When Al1 As2 In4 N1 Sb2 (Cm) is calculated with PET-OMat-S (machine-learned potential), the highest zone-centre vibration of the computed cell is 427.8 cm⁻¹. We ran EAM (force field) on Ag3 Al4 Au1 (I4mm) and found that its highest zone-centre vibration of the computed cell is 235.7 cm⁻¹. When Cd1 Hf1 O4 Zn1 (Amm2) is calculated with r2SCAN+D3(BJ)-ATM, the highest zone-centre vibration of the computed cell is 732.7 cm⁻¹. When Br1 Cl2 F6 K3 (C2/m) is calculated with PBEsol, the highest zone-centre vibration of the computed cell is 467.3 cm⁻¹ and the energy of mixing from KClF2 and KBrF2 in the C2/m structure is 1.103 meV/atom. When Hf3PbO8 (Immm) is calculated with PBEsol, the highest zone-centre vibration of the computed cell is 754.1 cm⁻¹. When As3 B4 P1 (Cm) is calculated with HISS, the highest zone-centre vibration of the computed cell is 787.0 cm⁻¹ and the energy of mixing from BAs and BP in the P63mc structure is 13.30 meV/atom. When F1 H1 O1 Zn1 (Cm) is calculated with PBEsol, the highest zone-centre vibration of the computed cell is 3153 cm⁻¹. When FeMn4 (I4/m) (at 4 GPa) is calculated with MEAM (force field), the highest zone-centre vibration of the computed cell is 217.9 cm⁻¹. We ran SOGGA11 on CuHgInS3 (P1) and found that its highest zone-centre vibration of the computed cell is 310.8 cm⁻¹. When Cs2AcLaSe3S (Pm) is calculated with HSE06, the highest zone-centre vibration of the computed cell is 198.6 cm⁻¹ and the energy of mixing from Cs2AcLaS4 and Cs2AcLaSe4 in the P2/m structure is 5.382 meV/atom. When ordered In₀.₅Ga₀.₅P₀.₅Sb₀.₅ (Cc) is calculated with PBEsol, the highest zone-centre vibration of the computed cell is 344.9 cm⁻¹ and the energy of mixing from In2PSb and Ga2PSb in the I-42d structure is 6.293 meV/atom. We ran PBEsol on Ca4 S3 Se2 Sr2 Te1 (C2) and found that its highest zone-centre vibration of the computed cell is 249.7 cm⁻¹, its energy of mixing from Sr2Ca4TeSe5 and Sr2Ca4TeS5 in the C2 structure is 5.563 meV/atom and its hole mass (harmonic mean over directions) is 0.434 m_e.